Computed values

thermal ALD of Ru on Ru(0001) from Ru(cymene)(chd), then O2, then H2, doses: 10 Pa for 2 s then 100 Pa for 10 s then 100 Pa for 10 s, with 5 s purges, chd: 1,3-cyclohexadiene, cymene: p-cymene / a mean-field microkinetic model on optB88-vdW//rev-vdW-DF2 (worse than guessing on published processes) (remark: this model missed its lab check; the model has no sink for the precursor's carbon, so any that stays limits growth; no growth of Ru, with solid RuO2 favoured; that may be false, as this functional puts deposition too far uphill) / net per-cycle Ru growth at 100 °C: 0.00 atoms/nm²